Simulation summary

r2SCAN on r2SCAN+rVV10 geometries gives a free-standing rutile (P42/mnm) TiO2(001) slab with 9 cation layers (unpassivated) (remark: not checked against measurements; these methods wrongly put other TiO2 phases below rutile) an energy relative to the bulk rutile (P42/mnm) phase of 467.3 meV per cation.